When vacancy-mediated La diffusion in gold (#225) (Au-site substitutional–vacancy pair, vacancy also on the Au site) is calculated with optB86b-vdW on r2SCAN geometries (remark: not checked against measurements), the migration energy for three-dimensional diffusion is 0.40 eV, the E_saddle,max (solute hops) − E_min (solute–vacancy pair) is 0.19 eV and the impurity–vacancy binding energy (positive if attractive) is 0.34 eV.
When Ca_La in rhombohedral lanthanum aluminum oxide (#167) (lowest formation energy configuration for each q) is calculated with DD-r2SCAN (remark: not checked against measurements), the (0/-1) thermodynamic transition level above the valence band edge is 0.67 eV.
We ran HSE on the Mg_Al-Si_Al associate in theta-aluminium oxide (charge +1, spin 1/2, on the Al site with 4 O at a mean 1.77 Å and the Al site with 6 O at a mean 1.93 Å, about C1 symmetry, nucleus: O with 3 Al at 1.77 to 1.88 Å, 2.6 Å from the atom with the most spin) (remark: HSE06, which gave the structure, may spread the hole too far) and found that its a_iso(¹⁷O) is -13.6 MHz, its ¹⁷O anisotropic HFCC A_aniso (A∥ = A_iso + 2A_aniso) is -12.2 MHz, its ¹⁷O NQCC is 3.95 MHz, its asymmetry parameter η is 0.30, its Voronoi atomic spin population ρ is 0.068 electrons and its net s-electron spin within the atom's projector augmented-wave sphere is 0.002 electrons.
When N substituting for O, with H added, near the a-Al₂O₃/a-InGaZnO₄ interface (0.2 Å deep in a-InGaZnO₄, measured from interface 1) is calculated with HSE (remark: one site in one model), the total spin moment in charge state 0 is 0.00 μB.
When isolated Al(ads) at step B (triangular microfacet) of Pt(111) is calculated with GGA-PBEsol (remark: the same calculation in r2SCAN+rVV10 missed its lab check on barriers), the upper-terrace diffusion barrier (hopping) is 0.259 eV, the hop barrier for an adatom attached at the step's foot, moving along the step is 0.266 eV, the energy barrier for an adatom at the upper step edge to hop down to the lower terrace is 0.394 eV, the additional step-edge barrier for hopping down, taken as descent saddle energy minus terrace saddle energy is 0.191 eV, the downhill exchange barrier at the step, from the upper edge is 0.380 eV and the ESB for descent by exchange (descent transition state relative to terrace transition state) is 0.177 eV.
We ran LC-ωPBE-D3(BJ)/SMD//B3LYP-D4 on the Si-Si bond oxidation of SiH(OSiH₃)₂-SiH₃ (cluster model of silicon's native oxide) by H₂O₂ with NH₃ in aqueous solution (+3 explicit H2O, [preassociated etchant] = 1 M, stepwise oxidation) (remark: this method missed its lab check; rough, as its top isn't a saddle) and found that its Gibbs free energy of activation ΔG‡ at 25 °C for the greatest climb from the reactants or any previously reached minimum is 75.8 kJ/mol and its per-bond log10 TST rate (rate in s⁻¹) for 1 M preassociated etchant at T = 25 °C is -0.5.
We ran r²SCAN on the N_S-Nb_Mo associate in molybdenite (molybdenum(IV) sulfide) (#194) (2H polytype, at the measured lattice, charge -1, Cs symmetry, local vibrational mode: the 2nd highest of 4) and found that its mode kinetic energy fraction on the defect N is 0.92, its mode KE fraction on one Nb (2.03 Å from defect N) is 0.03 and its inclination to the c axis of the motion of the nitrogen atom in the defect is 87 degrees.
We ran DD-PBE0 on HSE06 geometries on the Mn_Ga-V_Ga associate in hexagonal gallium(III) nitride (charge +1, spin 2, about C1 symmetry, nucleus: Ga with 4 N at 1.92 to 1.95 Å, 5.57 Å from the atom with the most spin) (remark: a state with opposed spins is lower; the ground state is unsure) and found that its nuclear quadrupole coupling constant (NQCC) of gallium-69 is 11.6 MHz and its Voronoi atomic spin population ρ is -0.005 electrons.
When an O atom (bonded to 1 In and 3 Zn; 2.90 Å from the defect) at an O vacancy (charge 0; the missing O was bonded to 4 Zn; nearest metals Zn at 1.6 Å, Zn at 1.7 Å, Zn at 1.8 Å, Zn at 2.4 Å and Zn at 3.4 Å) in amorphous In-Zn mixed oxide with a molar In-to-Zn ratio of 1:2 is calculated with r²SCAN (remark: not checked against measurements; a learned potential made the glass; with the core hole its sign may differ), the ΔEB(O 1s, initial state) with respect to the pristine-film O average is -0.37 eV and the defect-induced initial-state shift in the O 1s binding energy of the same atom is -0.05 eV.
When C_Al in ordered In₀.₂₅Al₀.₇₅As (#215) (ordered phase of the alloy) is calculated with r2SCAN with HSE06 band edges (remark: this method missed its lab check), the maximum stable charge state, q_max is 1 e.
We ran DD-r2SCAN on the La_Zr-V_O associate in ordered Hf₀.₅Zr₀.₅O₂ (#7) (at an O site coordinated by 1 Hf and 2 Zr (mean distance 2.11 Å), magnetic moment 0 μB in charge state +1 and 1 μB in charge state 0) (remark: such values missed their lab check) and found that its Franck–Condon shift dFC in charge state +1, from the geometry of charge state 0 is 1.13 eV, its Huang–Rhys factor in charge state +1, starting from the geometry of charge state 0 is 33, its effective vibrational quantum ħΩ at charge +1 along the generalized coordinate Q between charge states +1 and 0 is 28 meV, its Franck–Condon shift dFC in charge state 0, from the geometry of charge state +1 is 1.17 eV, its Huang–Rhys factor in charge state 0, starting from the geometry of charge state +1 is 33 and its effective vibrational quantum ħΩ at charge 0 along the generalized coordinate Q between charge states +1 and 0 is 30 meV.
When zinc diffusion in bulk body-centered cubic molybdenum is calculated with r²SCAN (remark: this method missed its lab check), the overall diffusion activation energy (migration plus any defect formation) is 4.35 eV.
When a Ga vacancy near the interface of Al2SiO5 on GaN(0001) (6.1 Å into the GaN from interface 1, the Ga face, (0001), of GaN against Al2SiO5, at a site bonded to 4 N) is calculated with TASK (remark: one site in one model; the defect moves or rebonds away from this site; not converged with the cell's size; a broken-symmetry spin state; the same calculation in HSE06 missed its lab check), the effective correlation energy U (negative for negative-U behavior), charge state +2 is -0.52 eV.
When Rh_Al in ordered Ga₀.₈₇₅Al₀.₁₂₅As (#216) (ordered phase of the alloy, optimal growth conditions for incorporation, chemical potentials of -1.3 eV (Rh) and -1.03 eV (Al) relative to their elemental references) is calculated with r2SCAN with HSE06 band edges (remark: the defect may not keep this charge in a larger cell; not checked against measurements), the energy of formation for net charge -3 with the electron chemical potential at the VBM is 7.00 eV.
When an O atom (bonded to 3 Ga at 1.84 to 2.15 Å) in amorphous In-Ga mixed oxide with a molar In-to-Ga ratio of 1:5 (no defects, quench #4) is calculated with LAK on r2SCAN geometries (remark: such values missed their lab check; a learned potential made the glass), the ¹⁷O quadrupole coupling constant (C_Q) is 5.18 MHz.
When V at the (112̄2)[11̄00] symmetric tilt grain boundary of hcp Ru (one segregated atom for every 0.95 nm² of boundary) is calculated with RPBE (remark: the same calculation in r2SCAN missed its lab check), the segregation energy at the most stable site, relative to a substitutional site in bulk Ru (negative = favorable segregation) is -0.09 eV.
When an O atom (bonded to 3 In; 3.70 Å from the defect) at interstitial H (charge +1; as a hydroxyl; nearest metals In at 2.6 Å, In at 2.6 Å, In at 2.6 Å, In at 2.7 Å and In at 2.8 Å) in non-crystalline In₂O₃ is calculated with LAK on r2SCAN geometries (remark: such values missed their lab check; a learned potential made the glass), the ¹⁷O quadrupole coupling constant (C_Q) is 4.24 MHz.
When the band of the wag of NH2 bonded to Hf and Si (the lower in wavenumber of 2 such; one mode per cell) at the reacting site after the step N-H* + N-HfCl3* → (N)2HfCl2* + HCl (earlier: HfCl4 binds at N-H and loses Cl as HCl) on β-phase Si₃N₄ (0001) surface with areal densities of 6.0 NH₂/nm² and 6.0 NH/nm² (1.5 nm² surface cell) is calculated with r2SCAN+rVV10 (remark: such values missed their lab check in r2SCAN+rVV10; the product may have lower forms; less sure, as it couples to atoms that were held), the ω_harm is 768 cm⁻¹ and the harmonic freq. (deuterated, H → D) is 594 cm⁻¹.
When Be-doped polar orthorhombic ZrO₂ (Pca2₁) with Be on 3.12% of cation sites and charge-compensating vacancies on 1.56% of O sites ((001) thin film, -2% epitaxial strain, one Zr₃₁BeO₆₃ SQS supercell, lowest unconstrained path found for ferroelectric switching of 32 f.u.) is calculated with r2SCAN+rVV10 (remark: not checked against measurements), the activation barrier for ferroelectric switching is 19.0 meV per formula unit.
When gaseous OsO2Cl (name: chlorodioxoosmium) is calculated with G0W0@ωB97X-D3(BJ)//ωB97X-D3(BJ) (remark: not checked against measurements), the BE of occupied level 7 (levels counted from the highest, degeneracies grouped) is 13.4 eV, the BE of occupied level 8 (levels counted from the highest, degeneracies grouped) is 13.4 eV, the BE of occupied level 9 (levels counted from the highest, degeneracies grouped) is 13.9 eV, the BE of occupied level 10 (levels counted from the highest, degeneracies grouped) is 14.8 eV, the BE of occupied level 11 (levels counted from the highest, degeneracies grouped) is 15.2 eV and the BE of occupied level 12 (levels counted from the highest, degeneracies grouped) is 15.5 eV.
When the N_Se-V_Se associate in 2H-tungsten(IV) selenide (2H stacking, experimental cell dimensions, defect charge +1, trigonal C3v configuration) is calculated with HSE, the average N–W bond length over 3 bonds to the defect N is 1.939 Å.
When a 2-atom Mn cluster on bare CoSi2(111), ending in a Si-Co-Si trilayer (lowest flat-lying form) is calculated with r2SCAN+rVV10, the minimum intra-cluster Mn-Mn bond length is 2.66 Å, the shortest bond length to surface Co is 2.34 Å, the Bader charge transfer from the cluster to the support (positive when the cluster loses electrons) is 1.14 e, the Hirshfeld net spin population N↑ − N↓ of the cluster is 0.9 μB and the cluster/support interaction energy with the isolated cluster kept at its adsorbed geometry (positive for attraction) is 7.04 eV.
When Ca on Os's site at the I2 stacking fault on (0001) in Os (P63/mmc) is calculated with RPBE on r2SCAN geometries (remark: not checked against measurements; the reference site may not be converged), the E_seg at the site nearest the fault plane, negative for binding is -1.129 eV.
When an extra Rh atom in amorphous Ta3N5 (charge +1, Fermi level at mid-gap, mean over cells' lowest sites) is calculated with DD-PBE0 on r2SCAN geometries (remark: not checked against measurements; a learned potential made the glass), the solution energy referenced to the isolated Rh atom is -5.45 eV.
When the band of the Si-O stretch of O bonded to Mo and Si (mixed with the antisymmetric Mo-O stretch of O bonded to Mo and Si; the lower in wavenumber of 2 such; one mode per cell) at the reacting site after the step O-H* + O-MoO2Cl* → (O)2MoO2* + HCl (earlier: MoO2Cl2 binds at O-H and loses Cl as HCl) on Si(100)-(2×1) surface made up of H–Si–Si–OH dimers with all OH groups on one side of the row (1.2 nm² surface cell) is calculated with r2SCAN+rVV10 (remark: not checked against measurements; the product may have lower forms), the IR intensity per cell with the field normal to the surface is 0.0 km/mol.
When the etch step (*Ge)2(*GeH)GeF + F2(g) → (*Ge)(*GeH)GeF2 + *GeF (F2 breaking the Ge-Ge back bond) on H/Ge(100)-(2×1) with H-Ge-Ge-H dimers (cell area 1.28 nm²) is calculated with r2SCAN+rVV10, the vibrational zero-point correction to the product energy with respect to the infinitely separated reactants is 0.05 eV.
When the gas-phase reaction SiF₃NH₂ + NH₃ → SiF₂(NH₂)₂ + HF is calculated with PW6B95-D3(BJ)//ωB97X-D3(BJ) (remark: the same calculation in ωB97M-V missed its lab check on activation energies), the ΔH‡(298 K) relative to separated reactants on the singlet surface is 84.2 kJ/mol.
We ran r²SCAN on an O atom (bonded to 3 In; 3.11 Å from the defect) at an O vacancy holding two H (charge +2; as one H on metal and a hydroxyl; the missing O was bonded to 2 In and 1 Ga; nearest metals Ga at 1.9 Å, In at 2.2 Å, In at 2.2 Å, In at 3.4 Å and In at 3.7 Å) in amorphous In-Ga mixed oxide with a molar In-to-Ga ratio of 2:1 (remark: such values missed their lab check; a learned potential made the glass) and found that its ¹⁷O quadrupole coupling constant (C_Q) is 3.34 MHz and its electric field gradient asymmetry parameter is 0.30.
We ran r²SCAN on Cuᵢ in tetragonal germanium oxide and found that its d_min(Cu–O), q = +3 is 1.76 Å and its d_min(Cu–O), q = +2 is 1.81 Å.
We ran ωB97X-D3(BJ) on the transition state for the gas-phase protolysis reaction Ta(CH₃)₃Cl₂ + CH₃SH → Ta(CH₃S)(CH₃)₃Cl + HCl (singlet-state reaction) and found that its imaginary-mode wavenumber (magnitude) is 84 cm⁻¹ and its net charge of the first reactant fragment from Hirshfeld population analysis is 0.02 e.
We ran r2SCAN on HSE06 geometries on the P_C-Sc_Si associate in 4H-carborundum (4H polytype, charge +1, spin 1/2, on the quasi-cubic site of C and the quasi-cubic site of Si, about Cs symmetry, nucleus: C with 3 Si at 1.83 to 1.85 Å and 1 Sc at 2.07 Å, 3.68 Å from the atom with the most spin, mean of 2 alike) and found that its Voronoi atomic spin population ρ is 0.024 electrons.
When Pd_N in Nb₄N₃ (#139) (lowest of the nonequivalent sites, elemental-reference or zero-vacancy-energy bounds for the rich limits, equilibrium with other compounds disregarded) is calculated with optB86b-vdW on r2SCAN geometries (remark: not checked against measurements), the heat of solution of bulk palladium at the Nb-rich limit is 4.09 eV and the heat of solution of bulk palladium at the N-rich limit is 6.77 eV.